Computed values

According to rSCAN, Au2PdSn (Fm-3m, #225) has a D(E) averaged from about 0.2 eV below to about 0.2 eV above EF of 0.427 states/eV per atom and a ⟨vF⟩ of 8.094 10⁵ m/s. According to vdW-DF-cx, Pd2AuBi (Fm-3m, #225) has a D(E) averaged from about 0.2 eV below to about 0.2 eV above EF of 0.364 states/eV per atom and a ⟨vF⟩ of 7.923 10⁵ m/s. According to optB86b-vdW, YReOs2Si2 (Cmmm, #65) (at 3 gigapascals) has a D(E) averaged from about 0.2 eV below to about 0.2 eV above EF of 0.699 states/eV per atom. According to DFT (PBE), RbCuAl2O4 (P-6m2, #187) (at 9 gigapascals) has a D(E) averaged from about 0.2 eV below to about 0.2 eV above EF of 0.151 states/eV per atom.